We ran r²SCAN on HSE06 geometries on a substitutional Y impurity in c-Si (charge 0, spin 1/2, about C1 symmetry, nucleus: Si with 4 Si at 2.35 to 2.36 Å, 5.32 Å from the atom with the most spin) (remark: sensitive to the k-mesh) and found that its net spin on the atom (in its Voronoi cell) is 0.028 electrons.

When Co replacing Si in 4H-SiC (4H polytype, charge 0, spin 1/2, on the hexagonal site of Si, about Cs symmetry, nucleus: Si with 4 C at 1.88 to 1.90 Å, 3.08 Å from the atom with the most spin, mean of 2 alike) is calculated with PBEsol on HSE06 geometries (remark: may be spin-contaminated), the net spin on the atom (in its Voronoi cell) is 0.003 electrons.

We ran PBEsol on HSE06 geometries on Ti replacing Hf adjacent to a vacancy on the O sublattice in monoclinic HfO$_{2}$ (space group P2$_{1}$/c) (charge -2, spin 1, on the O site with 4 Hf at a mean 2.20 Å, about C1 symmetry, nucleus: Hf with 7 O at 2.07 to 2.26 Å, 3.39 Å from the atom with the most spin) and found that its net spin on the atom (in its Voronoi cell) is 0.026 electrons.